Relaxed structures from a DFT study of the gas-phase protolysis GaF3 + HBr → GaBrF2 + HF

They can include metastable forms and fragments. Learned potentials proposed many of the starting structures.

The products' complex (1 Br, 3 F, 1 Ga and 1 H atoms, singlet), relaxed in ωB97X-D3(BJ):
6
pbc="F F F"
Ga -0.6 0.241 0.007
F -1.303 0.106 -1.577
F 1.116 -1.049 -0.229
F 0.768 1.374 0.102
Br -1.649 -0.397 1.876
H 1.668 -0.276 -0.178

The reactants' complex (1 Br, 3 F, 1 Ga and 1 H atoms, singlet), relaxed in ωB97X-D3(BJ):
6
pbc="F F F"
Ga 0.031 0.664 -0.44
F -1.524 0.909 -1.189
F 1.133 -0.499 -1.155
F 0.699 1.955 0.523
Br -0.614 -1.049 1.441
H 0.275 -1.979 0.82
